WC run on orthorhombic perovskite strontium hafnate (space group Pnma, #62), Mg substitutional on Hf (Mg(Hf)), substitution level 1/8 (remark: doubtful: it includes the strain energy of another functional's geometry) finished: substitution energy = 7.90 eV
DFT-LDA run on B4 U1 W1 (space group Cmmm, #65), Hf substitutional on U (Hf(U)), substitution level 1/4 (remark: doubtful: it includes the strain energy of another functional's geometry) finished: substitution energy = -0.47 eV
HSE06+D3(BJ) run on Sb2STe2 (space group R-3m), As substituting for Sb, 1 in 14 (remark: doubtful: it includes the strain energy of another functional's geometry) finished: substitution energy = 0.47 eV
DFT (PBEsol) run on Ge1 Si7 (space group R-3m, #166), Sb substitutional on Si (Sb(Si)) (next to 6 Si), substitution level 1/28 finished: substitution energy = 0.32 eV
OFR2 run on Hf6ZrN7 (space group C2/m), C substituting for N (site 3 of 4), 1 in 21 (remark: doubtful: it includes the strain energy of another functional's geometry) finished: substitution energy = 1.24 eV
r²SCAN+D3(BJ)-ATM run on Al3 In1 P3 Sb1 (space group R3m, #160), Mg substitutional on Al (Mg(Al)) (next to 4 P), substitution level 1/12 finished: substitution energy = 0.24 eV
hybrid DFT (HSE06) run on As5 Ga6 In1 P2 (space group Imm2, #44), Al substitutional on Ga (Al(Ga)) (site 5 of 6), substitution level 1/12 (remark: doubtful: it includes the strain energy of another functional's geometry) finished: substitution energy = -0.37 eV
r²SCAN+D3(BJ)-ATM run on Ag1 S4 Sc1 Ti1 (space group Imma, #74), Ga substitutional on Ti (Ga(Ti)), substitution level 1/4 finished: substitution energy = 3.44 eV
DFT-LDA run on Cu7Sn (space group Fm-3m), Bi substituting for Sn, 1 in 4 (remark: doubtful: it includes the strain energy of another functional's geometry) finished: substitution energy = 1.38 eV
rMS-RPBEl run on Se1 Ta2 (space group P4/nmm, #129), Ru substitutional on Ta (Ru(Ta)) (13-fold site), substitution level 1/16 (remark: doubtful: it includes the strain energy of another functional's geometry) finished: substitution energy = 0.39 eV
PET-MAD-S 1.6 (machine-learned potential) run on Ir2 Ru1 Si2 (space group P-3m1, #164), Pd substitutional on Ir (Pd(Ir)), substitution level 1/12 finished: substitution energy = -0.07 eV
r²SCAN+rVV10 run on Lu4 O12 Zr3 (space group P-1, #2), Sc substitutional on Zr (Sc(Zr)) (site 2 of 2), substitution level 1/6 (remark: doubtful: it includes the strain energy of another functional's geometry) finished: substitution energy = 2.66 eV
BEEF-vdW run on wolframite-type zinc molybdate, Ti substitutional on Zn (Ti(Zn)), substitution level 1/4 (remark: doubtful: it includes the strain energy of another functional's geometry) finished: substitution energy = -2.83 eV
r²SCAN+SOC run on Pt4 Sc5 Sn1 (space group P4/mmm, #123), Ti substitutional on Sc (Ti(Sc)) (site 3 of 3), substitution level 1/20 (remark: doubtful: it includes the strain energy of another functional's geometry) finished: substitution energy = 1.11 eV
DFT (PBEsol) run on Ge1 Si2 Sn1 (space group R3m, #160), C substitutional on Sn (C(Sn)) (site 1 of 2), substitution level 1/8 finished: substitution energy = 1.61 eV
DFT (r2SCAN) run on stannite CZTSe, Li substitutional on Cu (Li(Cu)), substitution level 1/10 finished: substitution energy = -1.84 eV
DFT (PBEsol) run on Ag2ZnSiTe4 (space group I-42m), Ge substituting for Si, 1 in 5 finished: substitution energy = 0.05 eV
PBEsol+D3 run on Mg2 Se2 Te3 Zn3 (space group Cm, #8), In substitutional on Zn (In(Zn)) (site 1 of 3), substitution level 1/9 (remark: doubtful: it includes the strain energy of another functional's geometry) finished: substitution energy = 0.71 eV
r²SCAN+D3(BJ)-ATM+SOC run on As2 In3 P1 (space group P21, #4), Mg substitutional on In (Mg(In)) (site 2 of 3), substitution level 1/12 (remark: doubtful: it includes the strain energy of another functional's geometry) finished: substitution energy = 0.09 eV
PET-MAD-S 1.6 (machine-learned potential) run on hexagonal titanium diboride, Al substitutional on Ti (Al(Ti)), substitution level 1/8 finished: substitution energy = 3.62 eV
r²SCAN+rVV10 run on Be1 Br4 Cu2 (space group I-42m, #121), S substitutional on Br (S(Br)), substitution level 1/20 (remark: doubtful: it includes the strain energy of another functional's geometry) finished: substitution energy = 0.83 eV
r²SCAN+rVV10 run on Sn1 Ta1 Ti2 (space group P42/mmc, #131), Zr substitutional on Ti (Zr(Ti)), substitution level 1/16 (remark: doubtful: it includes the strain energy of another functional's geometry) finished: substitution energy = 0.05 eV
DFT (PBEsol) run on Pb4 Se3 Te1 (space group P4/mmm, #123), Bi substitutional on Te (Bi(Te)), substitution level 1/4 finished: substitution energy = 1.46 eV
r²SCAN+D3(BJ)+SOC run on Cd2 S1 Se2 Zn1 (space group Pm, #6), I substitutional on Se (I(Se)) (site 3 of 4), substitution level 1/8 (remark: doubtful: it includes the strain energy of another functional's geometry) finished: substitution energy = 1.44 eV